Computed values

* RuPtAgAl (space group P-43m): DFT (r2SCAN) (remark: doubtful) highest spin magnetic moment among all atomic sites 1.122 Bohr magnetons
* CuScF2Br2 (space group P4mm): PBE+D3(BJ) volume 18 Å³ per atom